Computed values

Calculations on Tl2TeCl6 [No. 225] with LDA yield a Hill-averaged Poisson ratio of 0.332, a longitudinal sound velocity v_l (polycrystalline) of 2.825 km s⁻¹, a shear sound speed (polycrystalline) of 1.416 km s⁻¹ and a θ_D from elastic constants of 160.8 K.